Computed values

wurtzite gallium(III) nitride in P6₃mc, Zn_Ga-Cd_Ga associate, charge 0, spin 1, about C1 symmetry, nucleus: Ga with 4 N at 1.90 to 1.95 Å, 3.36 Å from the atom with the most spin by HSE06 hybrid DFT => ⁶⁹Ga quadrupolar coupling constant C_Q 17.3 MHz, EFG asymmetry parameter η 0.86, ∫(ρ↑ − ρ↓) dV over the atom's Voronoi cell -0.006 electrons, s-orbital spin population in the atom's PAW sphere -0.005 electrons, integrated p spin density inside the atomic PAW sphere -0.007 electrons, atomic d spin population ρ_d (PAW sphere) 0.008 electrons
monoclinic gallia, V_O-Zn_Ga associate, charge 0, spin 1/2, on the O site with 3 Ga at a mean 1.91 Å and the Ga site with 6 O at a mean 2.00 Å, about C1 symmetry, nucleus: Ga with 3 O at 1.84 to 1.88 Å, with the most spin by PBEsol on HSE06 geometries (remark: this charge is never the stable one) => ⁶⁹Ga quadrupolar coupling constant C_Q 26.4 MHz, ∫(ρ↑ − ρ↓) dV over the atom's Voronoi cell 0.374 electrons
bixbyite indium sesquioxide in Ia3̄, Oᵢ-Ga_In associate, charge +1, spin 1/2, on the In site with 6 O at a mean 2.19 Å, about C1 symmetry, nucleus: Ga with 6 O at 1.90 to 2.21 Å, part of the defect, 2.01 Å from the atom with the most spin by r2SCAN on HSE06 geometries => ⁶⁹Ga quadrupolar coupling constant C_Q 24.8 MHz, ∫(ρ↑ − ρ↓) dV over the atom's Voronoi cell -0.006 electrons